First-principles data

Compound  Symmetry  Functional  Average distance from the Au site to its 11 nearest neighbors [angstrom]
PdNi2AuIn6  Pm  r²SCAN  2.915